First-principles data

formula	method	result
film of Sc5Si3(0001) on hexagonal lanthanum(0001)	r²SCAN+rVV10	ideal work of separation 2.17 J/m²; shortest distance across the interface 2.99 Å; contact potential difference Φ(film) − Φ(substrate) 0.87 eV
film of Si2CN4(100) on cubic cadmium selenide (110)	r²SCAN+rVV10	ideal work of separation 0.61 J/m²; shortest distance across the interface 2.23 Å; interfacial dipole 0.21 eV
film of ThGe(100) on Ti2GaN(0001)	r²SCAN+rVV10	ideal work of separation 3.13 J/m²; shortest distance across the interface 2.56 Å; contact potential difference Φ(film) − Φ(substrate) -0.98 eV
CuZn(110)/B-terminated hafnium diboride (0001) interface	r²SCAN+rVV10	ideal work of separation 3.59 J/m²; adhesion work (no more than twice the surface energy of the metal) 3.23 J/m²; equilibrium contact angle 0 degrees; separation between the metal and substrate slabs 1.87 Å